compound & space group & method & result & experiment \\
\hline
beta-BaZn2As2 & I4/mmm & r2SCANh & magnetic moment 0.0 μ_B/atom & - \\
Li$_4$OsO$_5$ & I4/m & r²SCAN & formation enthalpy -1.8 eV per atom & - \\
RbReO4 & I41/a & optB86b-vdW & theoretical band gap 4.2 eV & - \\
TaNbI$_8$ & Cc & r2SCAN+D4 & formation enthalpy -0.6 eV per atom & - \\
wurtzite GeSi & P6$_3$mc & r²SCAN & magnetic moment 0.0 μ_B/atom & - \\
Li$_3$MnN$_2$ & I$\bar{4}$2d & r²SCAN & atomic volume 9 Å3/atom & - \\
Cs$_2$AgScF$_6$ & P4/mmm & r²SCAN & atomic volume 19 Å3/atom & - \\
Sc$_4$(SO$_3$)(SO$_4$)$_5$ & P1 & G₀W₀@r2SCAN & theoretical minimum direct gap minus fundamental gap from G0W0, excluding exciton binding 0.00 eV & - \\
TmRu$_2$Sb & Fm$\bar{3}$m & r²SCAN & ratio of the DOS at E$_F$ to the average DOS on the emptier side 0.12; mean DOS on the emptier side of the Fermi level 0.34 per eV per atom & - \\
LiAgMnS2 & Fdd2 & BEEF-vdW & density ρ 3.92 g/cm^3 & - \\
KBiFe$_2$O$_5$ & P2/c & r2SCAN+U & theoretical smallest direct gap 2.97 eV & KBiFe2O5 (orthorhombic, brownmillerite family, Pna21): band gap = 1.59 eV (direct) \\
ScIr3B2 & P-62m & r²SCAN & atomic volume 13 Å3/atom & - \\